Simulation summary

formula & symmetry & case & theory & remark & result \\
\hline
diamond (Fd-3m) with Bi on 3.12% of the C sites (5.5×10²¹ cm⁻³) & - & periodic array of neutral dopants, at the undoped r2SCAN lattice, no spin-orbit coupling & LAK on r2SCAN geometries & not checked against measurements & calculated band gap of the undoped host 4.751 eV \\
elementary step Si3H8* → SiH3SiH2SiH2* + H* on NiSi(111) (Ni/Si termination, CO precoverage 8.6 nm⁻²) & - & surface cell area 1.16 nm² & rev-vdW-DF2 & the surface itself rearranges; the layer rearranges into a higher form than its reference, and a lower one may exist; the saddle is mainly another motion than the bond's breaking & Si-H distance in the transition state (breaking bond) 1.58 Å; magnitude of the transition state's imaginary frequency (rigid slab) 218 cm-1; net Bader charge on the adsorbate in the transition state 0.07 e; zero-point correction to the forward barrier -0.05 eV \\
HfZrO4 & Pc, #7 & La-Mg pair (La_Hf–Mg_Hf), polar orthorhombic phase, Hf and Zr in alternate (001) planes, charge 0, spin 1/2, about C1 symmetry, nucleus: Hf with 8 O at 2.04 to 2.58 Å, 2.58 Å from the atom with the most spin & PBEsol on HSE06 geometries & a lower, rearranged state exists & net spin on the atom (in its Voronoi cell) -0.007 electrons \\
wurtzite GaN & P63mc, #186 & Ge-N pair (Ge_Ga–N_i), charge +1, spin 1/2, about C1 symmetry, nucleus: N with 1 N at 1.33 Å, 1 Ge at 1.80 Å and 1 Ga at 1.91 Å, part of the defect, 1.33 Å from the atom with the most spin & HSE & - & principal ¹⁴N hyperfine value (smallest in size) -6.58 MHz; principal ¹⁴N hyperfine value (middle in size) -7.09 MHz; principal ¹⁴N hyperfine value (largest in size) 39.8 MHz; core-polarization part of the isotropic ¹⁴N hyperfine coupling -14.9 MHz \\
hydroxylated monoclinic HfO2(-111) surface (2.3 terminal OH/nm², 2.3 bridging OH/nm²) & - & Cl atom (in AlClHO; bonded to Al) of the adsorbed product of the step O-AlMeCl* + H2O → O-AlCl(OH)* + CH4 (earlier: AlMe2Cl monomer binds at O-H and loses Me as CH4), θ = 0.76 nm⁻² & PBEsol ΔSCF on r2SCAN+rVV10 geometries & its lab check passed, but had no case like this; the product may have lower forms & core-level Cl 2p3/2 binding energy (from the vacuum level of the adsorbate-free surface, calibrated to one measured line) 204.46 eV \\
AlSb & F-43m, #216 & O_Sb at the Al core of the 90° Shockley partial dislocation, Burgers vector 1/6⟨112⟩, line along ⟨110⟩, glide plane (111), core structure: glide set, with the double-period reconstruction, one defect per 17.5 Å of line & r²SCAN & not checked against measurements & transition level above the bulk valence band (+1/-1, in the bulk) 0.53 eV \\
hydrogenated silicon-rich silicon nitride (SRN, a-SiN:H, H atomic fraction 13%) represented by Si52N56H16 & - & reaction Si-Si + HCl → Si-Cl + H-Si of one molecule with one Si-Si bond, one typical bond, r = 2.28 Å, attacked Si with CN_N = 2 and CN_Si = 2, leaving Si with CN_N = 2 and CN_Si = 2, leaving-atom angles to the bond 86°/102°/119° & r2SCAN+rVV10 & the glass is a bond-switching model & zero-point correction to the energy of the molecule beside the bond before it reacts (relative to the free gas and the empty glass) 0.07 eV \\
bare Ir(111) slab & - & C atom (bonded to N and 3 C) of intact adsorbed Ta(NtBu)(NEt2)3, θ = 0.63 nm⁻² & PBEsol ΔSCF on r2SCAN+rVV10 geometries & its lab check passed, but had no case like this & core-level C 1s binding energy (from the Fermi level, calibrated to one measured line) 285.87 eV \\
(101)-oriented α-cristobalite SiO2 with a single-silanol surface concentration of 4.9 × 10¹⁴ cm⁻² & - & Ga atom (bonded to 3 I, and to O of the surface) of intact adsorbed GaI3, θ = 0.61 nm⁻² & r2SCAN+rVV10 & - & shortest bond length Ga-I 2.48 Å; longest bond length Ga-I 2.55 Å; bond length Ga-O (to the surface) 2.02 Å; height above the adsorbate-free surface's top heavy atom 1.9 Å \\
amorphous Ga-Zn-O with Ga:Zn = 5:1 & - & O atom (bonded to 3 Ga; 3.64 Å from the defect) at an O vacancy (charge +2; the missing O was bonded to 3 Ga; nearest metals Ga at 1.9 Å, Ga at 2.6 Å, Ga at 2.8 Å, Ga at 3.0 Å and Ga at 3.0 Å) & HSE06 on r2SCAN geometries & such values missed their lab check; a learned potential made the glass; includes a lasting rearrangement of the glass & quadrupole coupling C_Q of ¹⁷O 6.06 MHz \\
aqueous Sn–N bond cleavage by H2O2 (O–O bond intact) in the SnF3-NHSn(OH)3 cluster model of an oxidized tin nitride surface & - & 3 extra explicit H2O, [etchant] = 1 M, incoming ligand coordinates to the metal first & PBE0-D3(BJ)/SMD//B3LYP-D4 & this method missed its lab check; the change with temperature is unreliable; the metal has fewer neighbors than in many solids, so may react far more easily than its film; the metal may hold too few waters; ωB97M-V's barriers on metals are below measured ones; forms with a further bridge, which can be much lower, were left out & log10 of the Eyring rate per bond in s⁻¹ (80 °C, 1 mol/L of etchant) 0.4 \\
H transfer from adsorbed N2H4 to adsorbed acac, giving Hacac* + NH2NH*, on Rh(100) & - & Hacac: acetylacetone (enol), acac: acetylacetonate & harmonic transition-state theory on r2SCAN+rVV10//rev-vdW-DF2 & the same calculation in rev-vdW-DF2 missed its lab check on barriers; a lower minimum lies just before the saddle & log10 of the forward rate constant in s⁻¹ (200 °C, per site at unit coverages) 8.6; log10 of the forward rate constant in s⁻¹ (300 °C, per site at unit coverages) 9.2; log10 of the forward rate constant in s⁻¹ (400 °C, per site at unit coverages) 9.6 \\